At the r²SCAN level, Lu6NiPdSn (#71) shows an average volume per atom of 24.0 Å³ per atom.